We ran GGA-PBEsol on monoclinic P21/c HfO₂ co-doped with Ba (6.25%) and Nb (12.5%) on the cation sublattice (stress-free, one quasi-random Hf26Nb4Ba2O64 cell) (remark: not checked against measurements) and found that its energy relative to the polar Pca21 phase is -65.9 meV per formula unit.
We ran harmonic transition-state theory on optB88-vdW//rev-vdW-DF2 on the reaction Ti(CH3CH(CH3)O)4* → TiO(CH3CH(CH3)O)3* + CH3CHCH3* on N/Ti-terminated TiN(100) (remark: the same calculation in rev-vdW-DF2 missed its lab check on barriers) and found that its log10 of the forward rate constant in s⁻¹ (200 °C) is 3.0, its log10 of the forward rate constant in s⁻¹ (300 °C) is 5.0, its log10 of the forward rate constant in s⁻¹ (400 °C) is 6.3, its log10 of the backward rate constant in s⁻¹ (300 °C, per site at unit coverages) is 0.3 and its log10 of the reaction probability per collision from the gas (300 °C) is 0.0.
When an N atom (in CuH3N2; bonded to 2 H and N; donating an H bond to O) of the adsorbed product of the step O-Cu(hfac)* + N2H4 → O-Cu(NHNH2)* + Hhfac (earlier: Cu(hfac)2 binds at O-H and loses hfac as Hhfac) on hydroxylated α-cristobalite SiO₂(101) (single silanols, 4.9 OH/nm²) (coverage 0.61 per nm²) is calculated with r²SCAN+rVV10 (remark: the product may have lower forms), the shortest bond length N-H is 1.01 Å, the longest bond length N-H is 1.02 Å, the bond length N-N is 1.34 Å, the hydrogen-bond length from H to its acceptor (donated to O) is 2.09 Å and the height above the adsorbate-free surface's top heavy atom is 1.4 Å.
We ran GGA-PBEsol on an interstitial chromium atom (Crᵢ) in c-boron nitride (in the lowest form on its migration path) (remark: not checked against measurements) and found that its lowest principal value of the elastic dipole (positive if it expands the crystal) (charge +2, Fermi level at the valence band top) is 22.4 eV, its middle principal value of the elastic dipole (positive if it expands the crystal) (charge +2, Fermi level at the valence band top) is 34.7 eV and its highest principal value of the elastic dipole (positive if it expands the crystal) (charge +2, Fermi level at the valence band top) is 63.9 eV.
When indium-site gold (AuIn) in indium(III) arsenide (neutral, 2 unpaired electrons, 1e20 defects/cm³, 300 K, relaxation-time approximation) is calculated with HSE06 (partly with r²SCAN force constants) + T-matrix and Boltzmann transport (remark: the same calculation in r2SCAN missed its lab check; leaves out scattering by the defect's spin or reorientation; from a small supercell, whose images affect the defect strongly), the phonon frequency (below which 50% of the heat is carried) is 1.1 THz and the phonon mean free path (below which 50% of the heat is carried) is 92 nm.
When Er on In's site in bixbyite In2O3 (Ia-3) (on the 24d site with 6 O neighbours at a mean 2.19 Å) is calculated with DD-RSH-CAM, the distance from the Er atom to its nearest neighbour, O (charge 0) is 2.21 Å and the displacement of the Er atom from the lattice site (charge 0) is 0.01 Å.
When C migration by the interstitial mechanism in NiSi2 (Fm-3m) is calculated with r²SCAN+rVV10 on rescaled r²SCAN geometries (remark: not checked against measurements), the migration barrier for diffusion in three dimensions (without zero-point energy) is 0.54 eV and the migration barrier for diffusion in three dimensions (with zero-point energy from r2SCAN) is 0.52 eV.
When sulfur-site nitrogen (NS) in zinc-blende ZnS (F-43m) (charge -1, Td symmetry, local vibrational mode: the 2nd highest of 2, mostly of atoms other than the defect's N, in a phonon gap) is calculated with r2SCAN meta-GGA, the share of the mode's kinetic energy (on a Zn 1.96 Å from the defect's N, the highest in share of 4 such) is 0.19, the share of the mode's kinetic energy (on a Zn 1.96 Å from the defect's N, the 2nd highest in share of 4 such) is 0.19, the share of the mode's kinetic energy (on a Zn 1.96 Å from the defect's N, the 3rd highest in share of 4 such) is 0.19 and the share of the mode's kinetic energy (on a Zn 1.96 Å from the defect's N, the 4th highest in share of 4 such) is 0.19.
When ZrI₄* + AlCl₃* → AlCl₃I* + ZrI₃* on the Al-terminated (110) surface of D0₂₃ ZrAl₃ is calculated with harmonic transition-state theory on r²SCAN+rVV10//rev-vdW-DF2 (remark: the same calculation in rev-vdW-DF2 missed its lab check on barriers), the log10 of the forward rate constant in s⁻¹ (200 °C, per site at unit coverages) is -9.6, the log10 of the forward rate constant in s⁻¹ (300 °C, per site at unit coverages) is -5.8, the log10 of the forward rate constant in s⁻¹ (400 °C, per site at unit coverages) is -3.1 and the log10 of the backward rate constant in s⁻¹ (300 °C, per site at unit coverages) is 5.0.
When SiH₂I₂* on Si-terminated NbSi₂(10-12) precovered by CH₃O* at 7.8 nm⁻² (1.53 nm² cell) is calculated with RPBE//rev-vdW-DF2 (remark: the same calculation in rev-vdW-DF2 missed its lab check on clean surfaces; the surface itself rearranges; it may split as it lands; an adsorbate has partly split; an adsorbed state may be short-lived; it binds differently on the clean surface), the change in adsorption energy from the clean surface (positive if weaker) is 0.55 eV.
When the recoil ejection of AlF from the surface of reconstructed variant of F-bearing amorphous Al₂O₃ (kick along the outward normal to the group AlF as a whole, which has 3 Al-O bonds to the surface and whose Al lies 1.40 Å below the highest atom, 1.11 nm² cell at 0 K, one trajectory after a recoil of 18.28 eV) is calculated with r²SCAN molecular dynamics (remark: a learned potential made the glass), the force pulling the AlF back (at 62.06 fs) is 1.91 eV/Å and the force pulling the AlF back (at 76.72 fs) is 0.33 eV/Å.
We ran r2SCAN meta-GGA on aluminum-site phosphorus (PAl) in aluminum nitride (net spin 1 μB at charge -3 and 0 μB at charge -4) (remark: one charge is never the lowest (negative U); an unsure charge correction; one charge would lose its carrier to a band; this method missed its lab check) and found that its transition level above valence band (-3/-4) is 4.98 eV and its transition level below conduction band (-3/-4) is -0.07 eV.
We ran HSE06 hybrid DFT on aluminum-site iridium (IrAl) in aluminum antimonide and found that its emission width at 300 K (hole capture at charge -1) is 0.22 eV.
When the hafnium recoil atom in hafnium dioxide (monoclinic baddeleyite structure, axes a < b < c, β = 99°, bonded to 7 O, 192-atom cell at 0 K, kicked along [-0.66 0.46 -1], 10° from pointing at a bonded neighbour, on a line that passes 0.4 Å from the O atom 2.2 Å ahead) is calculated with r²SCAN molecular dynamics (remark: this method missed its lab check in oxides; from the kinematics of one head-on collision with a free atom), the minimum Xe ion energy to give the threshold recoil (for any lasting damage) is 60.4 eV and the minimum electron energy to give the threshold recoil (for any lasting damage) is 1760 keV.
When the reaction 2 Mo((CH3)3CN)2(N(CH3)2)2(g) + 29/2 (CH3)2NNH2(g) → Mo2N(s) + 36 CH2NH(g) + 17 CH4(g) is calculated with rev-vdW-DF2 (remark: this method missed its lab check, putting depositions too far uphill), the electronic reaction energy is 16.10 eV, the reaction free energy with each gas at 1 bar (200 °C) is -15.53 eV, the reaction free energy with each gas at 1 bar (300 °C) is -21.32 eV and the reaction free energy with each gas at 1 bar (400 °C) is -27.03 eV.
We ran PBEsol ΔSCF on r²SCAN+rVV10 geometries on an O atom (bonded to C and Ti) of intact adsorbed Ti(OMe)4 on Ir(111) surface with a 1/4 ML (2×2) oxygen overlayer in fcc hollow sites (coverage 0.98 per nm²) (remark: its lab check passed, but had no case like this; a bond of the surface opens) and found that its core-level O 1s binding energy (from the Fermi level, calibrated to one measured line) is 531.41 eV.